DFT results

At the LAK level, Ag2ClBr in No. 42 shows a calculated band-gap energy of 1.79 eV.
At the PBEsol+DMFT level, Fe10Si in No. 12 shows a calculated band-gap energy of 0.00 eV.